DFT results

formula & symmetry & theory & result \\
\hline
Ca$_5$Sb$_2$P & Pnma & r2SCAN+rVV10 & average net Bader charge per Ca atom 1.34 e; average net Bader charge per Sb atom -2.12 e; average net Bader charge per P atom -2.16 e \\
LaBiO3 & R-3 & r2SCAN meta-GGA & elastic stiffness constant C$_{15}$ -7.9 GPa \\
Sc$_6$Ge$_2$AsTe$_3$ & C2/m & r2SCAN meta-GGA & shear elastic modulus 49.3 GPa; Young's modulus E 121 GPa; Poisson's coefficient ν 0.23; calculated density 5.20 g/cm^3; K 74.9 GPa; universal elastic anisotropy index 0.38 \\
Li$_3$Au & Fm$\bar{3}$m & r2SCAN meta-GGA & elastic stiffness constant C$_{11}$ 39.1 GPa; elastic stiffness constant C$_{12}$ 35.2 GPa; elastic stiffness constant C$_{44}$ 25.2 GPa \\
Sr$_2$(BO$_3$)Br & P$\bar{3}$m1 & r2SCAN meta-GGA & shear elastic modulus 29.8 GPa; Young's modulus E 75.7 GPa; Poisson's coefficient ν 0.27; calculated density 4.11 g/cm^3; K 50.8 GPa; universal elastic anisotropy index 0.80 \\
La2PtAg & P21/m & r2SCAN meta-GGA & Bader volume averaged over La sites 24.0 Å^3; Bader volume averaged over Pt sites 30.7 Å^3; Bader volume averaged over Ag sites 30.3 Å^3 \\
Cu2MgRh4S8 & R-3m & r2SCAN shifted to the HSE06 gap & refractive index n (λ → ∞) 3.60; electronic part of the relative permittivity (ε$_{el}$) 12.9; refractive index at a wavelength of 589 nm 4.36; long-wavelength Δn 0.079; 589 nm birefringence 0.564; direct absorption onset at α = 1 μm⁻¹ 1.34 eV \\
TiV$_3$B$_4$ & Pmm2 & r2SCAN meta-GGA & bulk modulus B$_0$ 266 GPa \\
Y$_4$GaCSb & Cmcm & r2SCAN meta-GGA & principal component of the electric field gradient at the antimony site -9.95 ×10²¹ V/m²; EFG asymmetry parameter η at the Sb site 0.09; magnitude of C$_Q$(Sb) 131 MHz; highest NQR transition frequency for Sb 39.1 MHz \\
Nb$_2$FeSi$_3$ & P6$_3$/mmc & r2SCAN meta-GGA & ε$_2$ at 3 eV excluding the intraband (Drude) term 23; ε$_2$ at 5 eV excluding the intraband (Drude) term 12 \\
CuSn(BO$_3$)$_2$ & P$\bar{1}$ & r2SCAN+U & Bader volume averaged over Cu sites 9.2 Å^3; Bader volume averaged over Sn sites 9.7 Å^3; Bader volume averaged over B sites 1.5 Å^3; Bader volume averaged over O sites 12.5 Å^3 \\
Y$_3$Co$_6$Ga$_2$ & Im$\bar{3}$m & r2SCAN+SOC & spin magnetization 0.50 T \\